First-principles data

GW (G₀W₀@PBE) run on Tl₃AsS₃ [R3m], biaxially strained by -0.8% in the (0001) plane finished: calculated band gap = 1.29 eV
r²SCAN run on Mg₂CdY₃Cu₃ [Amm2], -2.25% biaxial strain parallel to (001), zero out-of-plane strain finished: calculated band gap = 0.00 eV
DD-RSH-CAM run on C₅₁H₃₃Cl₃O₄S₄ [P1], P = 2 GPa finished: calculated band gap = 4.62 eV
GGA-PBEsol run on Cu₇Al [I4/mmm] finished: calculated band gap = 0.00 eV
r2SCAN+D3(BJ) run on Hf₂NbSnS₈ [P2/m], +2% axial strain in the [001] direction finished: calculated band gap = 0.00 eV
rev-vdW-DF2 run on HfZrTiSe₆ [P312], +1.5% biaxial strain parallel to (0001), zero out-of-plane strain (remark: doubtful: the gap is so narrow that the bands may be crossed or inverted) finished: calculated band gap = 0.02 eV
HSE run on SrAu4Sn [F-43m], on the lattice of CaAu4Sn finished: calculated band gap = 0.00 eV
HISS run on C6H8N2O2Se [P21/c] finished: calculated band gap = 4.26 eV
WC run on Ga₄In₄P₅As₃ [Pmm2] finished: calculated band gap = 0.38 eV
r2SCAN+SOC run on NiAs-type NbS [P63/mmc], -0.75% uniaxial strain along [11-20] finished: calculated band gap = 0.00 eV
HSE run on Mo3PbO8 [Immm] finished: calculated band gap = 0.00 eV
LAK run on Fe2PtPdNi4 [Pmm2] finished: calculated band gap = 0.00 eV
LDA run on LaO2 [Fm-3m] finished: calculated band gap = 0.00 eV
WC run on YTiF6 [Fm-3m], -0.5% biaxial strain in the (110) plane finished: calculated band gap = 0.00 eV
r2SCAN-L run on K₂BaIrO₅ [Immm], P = 4 GPa finished: calculated band gap = 0.00 eV
r²SCAN run on RbUO₃ [Pm3̄m] finished: calculated band gap = 1.27 eV
LDA (VWN) run on HfSnO₄ [Pm] (remark: doubtful: the cells may differ in a second way, such as a distortion that only some of them made, so their differences needn't come from the stated change) finished: calculated band gap = 2.03 eV
DD-PBE0 run on C₅H₁₃Cl₃N₂Zn [P2₁], P = 4 GPa finished: calculated band gap = 8.64 eV
TASK run on Na₂H₁₆SO₁₂ [P1̄], +2.25% biaxial strain parallel to (001), zero out-of-plane strain finished: calculated band gap = 8.07 eV
HSE run on Sb2S2Te [I4/mmm] finished: calculated band gap = 0.00 eV
optB88-vdW run on KGaSiS₄ [I4̄], I4̄ configuration, 33% heteroatomic pairs finished: calculated band gap = 2.62 eV
HSEsol run on RbKNaSb [P6₃mc] finished: calculated band gap = 0.83 eV
rev-vdW-DF2 run on Sc₅FeAg₄ [P4/mmm] finished: calculated band gap = 0.00 eV
HSE run on SrLi₂Pt [Cmcm] finished: calculated band gap = 0.00 eV